Calculations on Cd2MnPN4 (space group Amm2) (on the lattice of Zn2MnPN4) with r²SCAN-L yield a highest spin moment of any atom of 3.265 Bohr magnetons.